Computed values

According to PBE+D3(BJ), WReS2Te2 in Pm, No. 6 has a volume of 20.7 Å³ per atom. According to PBEsol, the (11-20) ZrTiC2 surface in R-3m, No. 166 (9.6 Å film) has a work function of 3.51 eV. At the r2SCAN level, Sn2Ge5Si in P3m1, No. 156 shows a lattice constant a of 4.151 Å and a lattice constant c of 13.63 Å. At the MACE-MPA-0 (machine-learned potential) level, Mg2TiSiO6 in R3, No. 146 shows a volume of 9.6 Å³ per atom. At the SCAN level, the (1 1 0) NaBS2 surface in P21/c, No. 14 (8.5 Å film) shows an ionization energy of 5.32 eV. According to LDA, the (1 0 0) Co3Pd surface in Imm2, No. 44 (6.4 Å film) has a calculated band gap of 0.00 eV. At the r2SCAN level, the (010) surface of GaAl4Sb5 in Imm2 (10.9 Å film) shows an electron affinity of 4.17 eV. According to PBE, the (0 0 1) orthorhombic CsAgCl2 surface (5.8 Å film) has a mean distance to the nearest neighbour of 2.789 Å, a distance between the film's outermost nuclei of 3.183 Å and a shortest distance between two atoms of 2.527 Å. At the PBE+D3(BJ) level, SbI3ClF7 in P1, No. 1 shows an energy of mixing from SbI3Cl8 and SbI3F8 in the P-1 structure of 15.01 meV/atom. According to PET-OMat-S (machine-learned potential), PdNiGe2 in Pmn21 (remark: without LO-TO splitting) has a highest zone-center phonon of 254 cm⁻¹. At the MEAM (force field) level, Fe4Co6MnNi5 in Fmmm, No. 69 shows a bulk modulus of 200 GPa. According to LAK, Mg3ZnCl8 in P1 (remark: doubtful: it includes the strain energy of another functional's geometry) has a formation energy of -1.97 eV per atom. According to r2SCAN, a neutral Bi vacancy in Ga2BiSe4 in P4/nnc (28-atom cell, from the pure elements) has a formation energy of 2.58 eV. At the HSE06@PBE level, LiAuI4 in P21/c, No. 14 shows a calculated widest gap near the Fermi level of 2.140 eV and a calculated gap between filled and empty levels of 1.092 eV. At the PBEsol level, C substituting for N (site 1 of 3) in W4MoN5 in P-6m2 (1 in 20) shows a substitution energy of -0.28 eV. According to r2SCAN, HgZn3Te4 in Cm, No. 8 has a formation energy of -0.45 eV per atom.